First-principles data

A neutral Ga-site vacancy (V<sub>Ga</sub>) (next to 3 P and 1 Sb) in Ga<sub>5</sub>P<sub>4</sub>Sb (No. 82) (30-atom cell) was studied in r²SCAN, where its mean outward shift of the defect site's first shell of neighbours equals -0.274 Å and its largest shift of a host atom equals 0.722 Å.

Within HSE, the (10-11) surface of Ta7Ni6 (R-3m) (4.2 Å film) is found to have a work function of 4.28 eV.

Within r²SCAN, a neutral Se-site vacancy (V<sub>Se</sub>) (site 2 of 2) in Ge<sub>5</sub>S<sub>2</sub>Se<sub>2</sub>Te (No. 8) (30-atom cell, from the pure elements) (remark: doubtful: it includes the strain energy of another functional's geometry) is found to have a formation energy of 1.88 eV.

Within GGA-PBEsol, Au<sub>3</sub>Y<sub>2</sub>Ca (No. 123) is found to have a formation energy of -0.83 eV per atom.

Within HSE, Ta<sub>2</sub>TiZrN<sub>4</sub> (No. 25) is found to have a density of states within about 0.4 eV of the Fermi level of 0.276 states/eV per atom.

Within r²SCAN, the (001) facet of InAu (No. 63) (12.8 Å film) is found to have a work function of 4.39 eV.

Within PET-MAD-S 1.6 (machine-learned potential), the (11-20) facet of InLaSr (No. 194) (11.2 Å film) is found to have a surface energy of 0.76 J/m².

Within GGA-PBEsol, the (100) facet of C49 hafnium digermanide (3.8 Å film) is found to have a surface energy of 1.73 J/m².

A Cl dopant on a S site (Cl<sub>S</sub>) in CuAg<sub>2</sub>SbS<sub>4</sub> (No. 121) (1 in 16) was studied in HSE, where its density of states within about 0.4 eV of the Fermi level equals 0.170 states/eV per atom.

The (10-10) facet of In<sub>6</sub>PtSr<sub>2</sub> (No. 164) (17.1 Å film) was studied in HSE (remark: doubtful), where its density of states within about 0.2 eV of the Fermi level equals 0.448 states/eV per atom.

A neutral native In interstitial (In<sub>i</sub>) in Al<sub>2</sub>In<sub>3</sub>NP<sub>4</sub> (No. 8) (30-atom cell) was studied in HSE (remark: doubtful: the result may have an error that comes from the set-up or the analysis), where its largest spin moment on one atom equals 0.057 μB.

The (10-11) surface of FePt3 (P63/mmc) (9.7 Å film) was studied in GGA-PBEsol, where its density of states within about 0.2 eV of the Fermi level equals 0.994 states/eV per atom, its spin polarisation near the Fermi level equals -17.03 % and its largest spin moment on one atom equals 3.267 μB.

In<sub>3</sub>ZnAg<sub>3</sub> (No. 194) was studied in r2SCAN+D3(BJ)-ATM, where its density of states within about 0.4 eV of the Fermi level equals 0.328 states/eV per atom.

Within PET-OMat-S (machine-learned potential), the (110) facet of Sn<sub>2</sub>Ni<sub>3</sub>Sb (No. 63) (17.7 Å film) is found to have a surface energy of 1.10 J/m².

SnNi<sub>2</sub>Y<sub>2</sub> (No. 10) was studied in GGA-PBEsol, where its computed band gap equals 0.00 eV.

A neutral Sc-on-Ag antisite in Mg2Sc2Au2AgZn (P-4m2) (32-atom cell, from the pure elements) was studied in GGA-PBEsol, where its formation energy equals 0.94 eV.

Within GGA-PBEsol, a Ni dopant on a Rh site (Ni<sub>Rh</sub>) in a sheet of AlRhCl<sub>6</sub> (1 in 4) is found to have a work function of 6.52 eV.

Within SevenNet-l3i5 (machine-learned potential), the (101) facet of ZnCu<sub>2</sub>CaBa<sub>2</sub>O<sub>6</sub> (No. 123) (3.7 Å film) is found to have a surface energy of 0.56 J/m².

The (010) surface of ZrTaW2C4 (P21/m) (7.8 Å film) was studied in r²SCAN, where its computed band gap equals 0.00 eV.

A Ni dopant on a Cu site (Ni<sub>Cu</sub>) in CuHf<sub>2</sub>As<sub>4</sub> (No. 115) (1 in 4) was studied in r²SCAN, where its substitution energy equals -0.41 eV.

The (11-20) facet of OsBaF<sub>6</sub> (No. 148) (11.2 Å film) was studied in HSE (remark: doubtful: it includes the strain energy of another functional's geometry), where its surface energy equals 0.17 J/m².

Within r²SCAN, the (100) surface of PuOBr (P4/nmm) (8.1 Å film) (remark: doubtful: it includes the strain energy of another functional's geometry) is found to have a surface energy of 0.71 J/m².

BaIr2RhGa4 (R-3m) was studied in vdW-DF-C09, where its density of states within about 0.4 eV of the Fermi level equals 0.433 states/eV per atom.

Hg<sub>3</sub>AgScY (No. 1) was studied in GGA-PBEsol (remark: doubtful: the cell and its end members may not have kept one structure), where its energy of mixing from YScAg4 and YScHg4 in the C2/m structure equals 2.985 meV/atom.

The (100) facet of Pd<sub>3</sub>PtMg<sub>2</sub> (No. 65) (6.0 Å film) was studied in GGA-PBEsol, where its density of states within about 0.2 eV of the Fermi level equals 0.729 states/eV per atom.

Within GGA-PBEsol, a neutral Au-site vacancy (V<sub>Au</sub>) (7-fold site) in Al<sub>3</sub>Au<sub>7</sub> (No. 186) (40-atom cell, Al-rich) is found to have a formation energy of 0.45 eV.

Within HSE, a (110) film of Sr3CaZn2 (about 8 Å thick, with Cd for the outermost Ca) is found to have a work function of 2.61 eV.

Within r2SCAN+rVV10, a neutral Mo-site vacancy (V<sub>Mo</sub>) in Ga<sub>2</sub>Ni<sub>9</sub>Mo (No. 123) (48-atom cell) is found to have a density of states within about 0.4 eV of the Fermi level of 0.680 states/eV per atom, a spin polarisation near the Fermi level of -28.42 %, a net spin moment of the cell of 4.852 μB and a largest spin moment on one atom of 0.265 μB.

A neutral B vacancy in CaPt3PdB (P6/mmm) (36-atom cell, from the pure elements) was studied in MS0 (remark: doubtful: it includes the strain energy of another functional's geometry), where its formation energy equals 1.31 eV.

A neutral Se-on-Zn antisite (Se<sub>Zn</sub>) (site 2 of 3) in Zn<sub>5</sub>CdS<sub>5</sub>Se (No. 146) (24-atom cell, from the pure elements) was studied in r²SCAN, where its formation energy equals 3.85 eV.

Within GGA-PBEsol, CrTi<sub>2</sub>HfC<sub>4</sub> (No. 12) is found to have a bulk modulus of 253 GPa.

A Be dopant on a Cd site (Be<sub>Cd</sub>) in chalcopyrite cadmium germanium phosphide (No. 122) (1 in 8) was studied in HSE, where its computed widest gap near the Fermi level equals 1.619 eV and its computed gap between filled and empty levels equals 1.619 eV. As measured, CdGeP2 (chalcopyrite, I-42d) has a band gap of 1.72 eV (300 K, direct, undoped).